## SnPbCd2Br4I4 (P-1)
HSE06 results
remark: doubtful: it includes the strain energy of another functional's geometry
mixing energy relative to PbCdBr2I2 and SnCdBr2I2 in the C2/m structure: 0.078 meV/atom